Task: estimate the PBEsol result for the band of the symmetric Si-O stretch of O bonded to two Si (mixed with the skeletal bend at Si bonded to C, Cl and two O; the higher in wavenumber of 2 such; 3 modes per cell) at the reacting site after the step O-H* + O-Si(nPr)Cl2* → (O)2Si(nPr)Cl* + HCl (earlier: Si(nPr)Cl3 binds at O-H and loses Cl as HCl) on amorphous SiO2 with 4.1 OH per nm² (1.5 nm² cell) (remark: not checked against measurements; one small patch, and a learned potential made the glass; the product may have lower forms; less sure, as it couples to atoms that were held; rough, from few k-points).
Answer: IR intensity per cell summed over both in-plane directions 130 km/mol

Task: estimate the transition-state theory on r2SCAN+rVV10 result for a B adatom on Pt(111) (remark: this method missed its lab check on barriers; the program warned about an electronic state).
Answer: Γ_hop per path in the easiest direction at 25 °C 11000 s⁻¹, Γ_hop per path in the easiest direction at 100 °C 730000 s⁻¹, Γ_hop per path in the easiest direction at 250 °C 8.4e+07 s⁻¹ and Γ_hop per path in the easiest direction at 400 °C 1.2e+09 s⁻¹

Task: estimate the DD-PBE0 on HSE06 geometries result for As on N's site next to Fe on Ga's site in wurtzite GaN [P63mc] (charge 0, spin 5/2, about C3v symmetry, nucleus: Ga with 3 N at 1.93 to 1.94 Å and 1 As at 2.27 Å, 3.8 Å from the atom with the most spin, mean of 3 alike).
Answer: ⁶⁹Ga quadrupole coupling constant 5.50 MHz and net unpaired spin inside the atomic Voronoi polyhedron 0.025 electrons

Task: estimate the r²SCAN result for H in an interstitial position complexed with a Si dopant on an Y site in cubic yttrium oxide [Ia-3] (charge +2, C1 symmetry, atom: the defect's H, with 1 O and 3 Y as neighbours).
Answer: H...O separation to the closest acceptor toward which the O-H bond is directed 1.76 angstrom, O···O distance to the nearest acceptor that the O–H bond points toward 2.59 angstrom and angle at H between the donor O and the nearest acceptor (O) that the O-H group faces 139 deg

Task: estimate the HSE06 on r2SCAN geometries result for an In atom (bonded to 5 O; 3.57 Å from the defect) at an O vacancy holding one H (charge -1; as H on metal; the missing O was bonded to 2 In and 2 Zn; nearest metals Zn at 1.9 Å, In at 2.1 Å, Zn at 2.4 Å, In at 2.5 Å and Zn at 2.9 Å) in In-Zn-O in the amorphous phase (In:Zn at. ratio 1:2) (remark: such values missed their lab check, which had only other elements; a learned potential made the glass; it may ionize in a larger cell; metals trap two of the electrons, and in HSE06 such forms are almost never as stable as charge +1; includes a lasting rearrangement of the glass; the sign means little, as η is near 1).
Answer: ¹¹⁵In C_Q 194 MHz

Q: What does B3LYP-D4/C-PCM give for the aqueous cleavage of the Si-N bond of Si(NH2)2F-N(SiH3)2 (a cluster model of silicon nitride) by OH⁻ with N(CH3)4⁺ (3 further explicit waters, etchant at 1 mol/L, its parts already together, associative path) (remark: this method missed its lab check; ωB97M-V's Si-N barriers are far below those from measured etch rates)?
A: The free energy difference at 25 °C between the two points that fix the ωB97M-V barrier (upper minus lower) is 52.9 kJ mol⁻¹.

Q: What does r2SCAN on HSE06 geometries give for O in an interstitial position complexed with a Hf dopant on a Si site in β-silicon nitride (charge -1, spin 1/2, about C1 symmetry, nucleus: N with 2 Si at 1.70 to 1.78 Å and 1 Hf at 2.08 Å, 2.06 Å from the atom with the most spin) (remark: this charge is never the stable one; in a test radical the isotropic part was over 25% off the all-electron value)?
A: The ¹⁴N isotropic hyperfine coupling constant is 27.8 MHz and the nitrogen-14 anisotropic hyperfine parameter (A∥ − a)/2 is 26.2 MHz.

Q: What does PBE0-D3(BJ)//ωB97X-D3(BJ) give for the gas-phase protolysis SiH(OCH3)3 + H2 → SiH2(OCH3)2 + CH3OH?
A: The heat of reaction ΔH at 298 K is 103.7 kJ mol⁻¹.

Q: What does harmonic transition-state theory on rev-vdW-DF2 give for the reaction Ni(dmap)2* → Ni(dmap)* + dmap* on Al/Ni-terminated NiAl(110) precovered with 4.9 C2H5 per nm² (1.64 nm² cell, dmap: 1-dimethylamino-2-propoxide) (remark: this method missed its lab check on clean surfaces' barriers; the layer rearranges into a higher form than its reference, and a lower one may exist; any barrier to entering the layer is left out; the saddle is mainly another motion than the bond's breaking; may be too fast, as any rise to the separated fragments isn't counted; DFT didn't follow the whole path)?
A: The log10 of the probability of reaction per impinging gas molecule at 300 °C, provided the layer does not block it is -8.1.

Q: What does LAK on r2SCAN geometries give for an O atom (bonded to 4 Zn; 3.01 Å from the defect) at interstitial H (charge -1; as a hydroxyl; nearest metals Zn at 2.2 Å, Zn at 2.3 Å, Zn at 2.3 Å, Zn at 2.4 Å and Zn at 2.5 Å) in Ga-Zn-O in the amorphous phase (Ga:Zn at. ratio 1:5) (remark: such values missed their lab check; a learned potential made the glass; it may ionize in a larger cell; metals trap two of the electrons, and in HSE06 such forms are almost never as stable as charge +1)?
A: The ¹⁷O C_Q is 1.50 MHz.

Q: What does transition-state theory with Eckart tunneling on PW6B95-D3(BJ)//ωB97X-D3(BJ) give for the gas-phase protolysis Ta((CH3)3CN)(N(CH3)2)3 + N2H4 → Ta((CH3)3CN)(N(CH3)2)2(NH2NH) + HN(CH3)2 (remark: the same calculation in ωB97M-V missed its lab check on rates)?
A: The base-10 logarithm of the limiting high-pressure rate constant k_∞ in cm³ molecule⁻¹ s⁻¹ at 100 °C is -17.0, the base-10 logarithm of the limiting high-pressure rate constant k_∞ in cm³ molecule⁻¹ s⁻¹ at 200 °C is -16.6, the base-10 logarithm of the limiting high-pressure rate constant k_∞ in cm³ molecule⁻¹ s⁻¹ at 300 °C is -16.4 and the base-10 logarithm of the limiting high-pressure rate constant k_∞ in cm³ molecule⁻¹ s⁻¹ at 400 °C is -16.1.

Task: estimate the HSE06 on r2SCAN geometries result for a Zn atom (bonded to 4 O; 3.82 Å from the defect) at an O vacancy holding one H (charge -1; as H on metal; the missing O was bonded to 1 Ga and 3 Zn; nearest metals Zn at 1.8 Å, Zn at 1.9 Å, Ga at 2.3 Å, Zn at 2.4 Å and Zn at 3.3 Å) in Ga-Zn-O in the amorphous phase (Ga:Zn at. ratio 1:2) (remark: such values missed their lab check; a learned potential made the glass; metals trap two of the electrons, and in HSE06 such forms are almost never as stable as charge +1; includes a lasting rearrangement of the glass).
Answer: ⁶⁷Zn C_Q 25.6 MHz

Q: What does HSE06 give for a vacancy complexed with a substitutional Te atom in Si (silicon) (in its lowest form at each charge)?
A: The shift of the defect formation energy on -1.5% hydrostatic volume change, q = -1, Fermi level pinned at the valence band maximum is -93 meV, the shift of the defect formation energy on +1.5% hydrostatic volume change, q = -1, Fermi level pinned at the valence band maximum is 69 meV, the strain-induced change in formation energy of the defect in charge state -1 with the Fermi level at the valence band maximum, most favourable orientation, (001) biaxial strain of -2% is -417 meV, the strain-induced change in formation energy of the defect in charge state -1 with the Fermi level at the valence band maximum, most favourable orientation, (001) biaxial strain of +2% is -176 meV, the change in defect formation energy at -1% strain under uniaxial stress along [110] for charge state -1, most favorable orientation, Fermi level at the VBM is -189 meV and the change in defect formation energy at +1% strain under uniaxial stress along [110] for charge state -1, most favorable orientation, Fermi level at the VBM is -50 meV.

Q: What does rev-vdW-DF2//r2SCAN+rVV10 give for the reaction O-TiCl3* + H2O → O-TiCl2(OH)* + HCl (co-reactant's ligand exchange; following O-H* + TiCl4 → O-TiCl3* + HCl; the grafted Ti is bonded to one O and one OH of the surface) on amorphous HfO2 with 6.7 × 10¹⁴ OH groups/cm² (1.19 nm² cell) (remark: not checked against measurements; one patch of a glass that a learned potential made)?
A: The adsorption energy E_ads of the reactant (negative = exothermic) is -0.57 eV, the E_rxn (non-interacting reactants to non-interacting products) is -0.02 eV, the reaction energy from isolated reactants to adsorbed products (before desorption) is -0.51 eV and the energy required to desorb the gaseous product is 0.49 eV.

Task: estimate the r²SCAN result for an ordered alloy with O on 1 of 16 Ge sites in Ge [Fd-3m] (neutral Ge15O cell of symmetry Imm2, in shear on (111) along [11-2], other stresses relaxed) (remark: not checked against measurements; the cell distorts with no load, and only one orientation of that was followed; earlier instabilities weren't tested).
Answer: ideal shear strength (ISS) taken as the first peak in true stress 4.56 GPa, engineering shear strain γ_m corresponding to the stress maximum 24.5 % and change in ideal shear strength relative to the pure host -26.3 %

Q: What does DD-RSH-CAM give for a Na dopant on a Si site in Si2CN4 (silicon carbodiimide nitride) [Aea2] (remark: a further charge may be stable)?
A: The highest stable charge state is 3 e and the lowest charge state that is stable is -3 e.